## amorphous InGaZnO4, Zn atom (neighbours O at 2.00, 2.12, 2.14 and 2.15 Å; H at 1.72 Å; nearest metal In at 3.07 Å; 1.72 Å from the defect) at an O vacancy holding two H (charge +2; as one H on metal and a hydroxyl; the missing O was bonded to 2 Ga and 1 Zn; nearest metals Ga at 2.0 Å, Zn at 2.1 Å, Ga at 2.5 Å, Ga at 3.1 Å and In at 3.4 Å)
LAK ΔSCF on r2SCAN geometries results
remark: not checked against measurements; a learned potential made the glass; without the cell's charged background, about 0.2 eV higher per unit of positive charge
E_B(Zn 2p) − ⟨E_B(Zn 2p, defect-free film)⟩: 0.16 eV